DFT results

| crystal | space group | system | functional | remark | result |
|---|---|---|---|---|---|
| ZrHfSnSe₆ | No. 156 | - | MACE-MPA-0 (machine-learned potential) | doubtful: it includes the strain energy of another functional's geometry | E_form -1.00 eV/atom |
| Hf₅Ta | No. 189 | - | r²SCAN | - | calculated VBM–CBM gap 0.00 eV |
| C₁₀H₄Br₄N₂ | No. 9 | under 4 GPa | HSE06+D3(BJ) | - | calculated E_g (direct) 3.970 eV |
| Pb₂CdBi₂ | No. 139 | - | GGA-PBEsol | - | density ρ 9.032 g/cm3; nearest-neighbor distance averaged over all atoms 3.293 angstrom; a-axis lattice constant 4.927 angstrom; lattice constant c 14.31 angstrom; average Pb-site bond length (4 nearest neighbors) 3.177 angstrom |
| Hf₄Pt₄TlInSb₂ | No. 82 | - | r²SCAN | - | a-axis lattice constant 6.345 angstrom; lattice constant c 12.73 angstrom; density ρ 13.33 g/cm3; nearest-neighbor distance averaged over all atoms 2.734 angstrom |
| InSnBi | No. 107 | - | RPA@r²SCAN | doubtful: it includes the strain energy of another functional's geometry | E_form 0.10 eV/atom |
| HgMnF₆ | No. 12 | - | LAK | - | maximum local spin moment 2.794 μ_B |
| Sc₂Rh₄PbAl | No. 123 | - | GGA-PBEsol | - | bulk elastic modulus 170 GPa |
| CH₄N₂S | No. 14 | under 2 GPa | HSE06+D3 | - | d_max from S to its first coordination shell 1.617 angstrom; (V − V_0)/V_0 -10.83 % |
| V₂MoS₈ | No. 35 | under 1.5 GPa | rev-vdW-DF2 | - | average volume per atom 24.2 Å³/atom |
| C₄H₅BrClN₃ | No. 2 | +1.5% (001) biaxial strain | r²SCAN+rVV10 | - | energy difference ΔE with respect to the unstrained lattice 0.400 meV per atom; avg. in-plane stress (+ = tension) 0.343 GPa |
| La₂SnBr₂ | No. 166 | -2% (0001) biaxial strain | r²SCAN+D3(BJ) | - | average volume per atom 35.2 Å³/atom |